First-principles data

Within RPBE, N at the Σ19 symmetric tilt grain boundary of bcc W with boundary plane (116) and tilt axis [1-10] (one segregated atom for every 0.62 nm² of boundary) (remark: only its sign in r2SCAN was checked against measurements) is found to have a Rice-Wang strengthening energy per solute atom (positive = strengthening, negative = embrittling), solute in its most stable site on either fracture surface of -1.09 eV.